AuSn4(010) [Ccce]/Ba2SnO4(001) [I4/mmm] interface | r2SCAN+rVV10 with HSE06 band edges (remark: this method failed a lab check: a barrier's change between two metals on one substrate) | electron barrier height 1.44 eV | hole barrier height 2.98 eV
Cu(111) [Fm-3m]/ZnGeO3(0001) [R-3] interface | r2SCAN+rVV10 with HSE06 band edges (remark: this method failed a lab check: a barrier's change between two metals on one substrate) | electron barrier height 1.29 eV | hole barrier height 3.17 eV
Al(111) [Fm-3m]/Al5C3N(0001) [P63/mmc] interface | r2SCAN+rVV10 with HSE06 band edges (remark: this method failed a lab check: a barrier's change between two metals on one substrate) | electron barrier height 0.939 eV | hole barrier height 1.36 eV
Zn(0001) on a rhombohedral trifluoride-type AlF3(01−12) substrate | r2SCAN+rVV10 with HSE06 band edges | electron barrier height 1.63 eV
V(111) [Im-3m]/Ba2OTe(001) [P4/nmm] interface | r2SCAN+rVV10 with HSE06 band edges (remark: this method failed a lab check: a barrier's change between two metals on one substrate) | electron barrier height 0.216 eV | hole barrier height 2.20 eV
Cu(111) on a Hf-ended orthorhombic perovskite-type SrHfO3(010) substrate | r2SCAN+rVV10 with HSE06 band edges | electron barrier height 2.67 eV
Fd-3m ZrMo2(110) on Cc Cu2SnS3(010) | r2SCAN+rVV10 with HSE06 band edges (remark: this method failed a lab check: a barrier's change between two metals on one substrate) | electron barrier height 0.152 eV | hole barrier height 0.450 eV
Ti(0001) [P63/mmc]/HfO2(001) [P42/nmc] interface | r2SCAN+rVV10 with HSE06 band edges (remark: this method failed a lab check: a barrier's change between two metals on one substrate) | electron barrier height 1.06 eV | hole barrier height 5.25 eV
VNi3(001) [I4/mmm]/AlF3(01-12) [R-3c] interface | r2SCAN+rVV10 with HSE06 band edges (remark: this method failed a lab check: a barrier's change between two metals on one substrate) | electron barrier height 2.28 eV | hole barrier height 8.47 eV
Fm-3m TiN(100) on F-43m TiPtGe(100) | r2SCAN+rVV10 with HSE06 band edges (remark: this method failed a lab check: a barrier's change between two metals on one substrate) | electron barrier height 1.06 eV | hole barrier height 0.443 eV
Sb(0001) contact to 1L MoS2 | r2SCAN+rVV10 with HSE06 band edges (remark: this method failed a lab check: a barrier's change between two contacts, against spectra) | electron barrier height 0.201 eV | hole barrier height 1.88 eV
Nb(100) [Im-3m]/BeSe(100) [F-43m] interface | r2SCAN+rVV10 with HSE06 band edges (remark: this method failed a lab check: a barrier's change between two metals on one substrate) | electron barrier height 1.07 eV | hole barrier height 2.26 eV